Calculated properties

ZrB2 (P6/mmm), Mg migration by the vacancy mechanism, on Zr's site, paired with a vacancy of Zr by PBEsol on r2SCAN geometries (remark: not checked against measurements; activation energies built on it missed their lab check) → migration energy in the (001) plane 5.37 eV, upper bound on the 3D migration barrier 8.49 eV, E_saddle,max (solute hops) − E_min (solute–vacancy pair) 2.25 eV
cubic CaF2 (Fm-3m), Ti diffusing interstitially, path: the lowest for long-range travel, charge +2 by r²SCAN (remark: not checked against measurements) → E_mig 3.44 eV, ΔV_m (> 0 if the migration barrier rises under compression) 11.5 Å³
cubic AlNi (Pm-3m), vacancy-mediated Ir diffusion, occupying the Ni lattice site, associated with a missing Ni atom by RPBE on r2SCAN geometries (remark: not checked against measurements; activation energies built on it missed their lab check) → 3D migration barrier 3.14 eV, E_saddle,max (solute hops) − E_min (solute–vacancy pair) 3.14 eV
hexagonal MoP (P-6m2), Ta diffusing interstitially by PBEsol on r2SCAN geometries (remark: not checked against measurements) → migration energy in the (001) plane 1.30 eV, upper bound on the 3D migration barrier 1.75 eV, solution energy at the highest saddle point, relative to bulk Ta 8.37 eV, E_int − E_min, with E_int for the true interstitial and E_min for the lowest-energy form, on a host site 0.34 eV, E_m for the direct interstitial mechanism, solute never residing on a host site 0.96 eV
orthorhombic TiSi (Pnma), Ti-Si divacancy by r²SCAN (remark: this method missed its lab check on diffusion in compounds; uses lower magnetic states in which it wasn't relaxed; the path runs obliquely to this direction) → c-axis migration barrier 2.08 eV, E_a of diffusion along [001], formation energy included, stoichiometric material at 300 °C 5.82 eV
cubic AlSc (Pm-3m), vacancy-mediated K diffusion, occupying the Sc lattice site, associated with a missing Sc atom by optB86b-vdW on r2SCAN geometries (remark: not checked against measurements; the whole cell distorts, so it may depend on the cell's size; an upper bound; activation energies built on it missed their lab check) → 3D migration barrier 1.82 eV, E_saddle,max (solute hops) − E_min (solute–vacancy pair) 1.16 eV
zinc-blende ZnS, Ga diffusing interstitially, path: the lowest for long-range travel, charge +3 by GGA-PBEsol (remark: not checked against measurements) → E_mig 1.90 eV
rutile GeO2 (P42/mnm), O-vacancy-assisted migration of O-site S, path: the lowest for long-range travel within one plane, charge +2 by HSE (remark: not checked against measurements) → E_mig 2.20 eV